DFT results

La5Te5S2 (C2/m, monoclinic)
functional: r2SCAN+rVV10
crystallographic density Dx: 5.82 g/cm³
energy above the convex hull of competing phases: 41 meV atom⁻¹
cohesive energy per atom: 5.35 eV atom⁻¹
DOS at the Fermi level: 0.18 per eV per atom

Sc6TeO12 (R-3, rhombohedral), (0001)-oriented surface
functional: r²SCAN
E_surf: 1.0 J/m²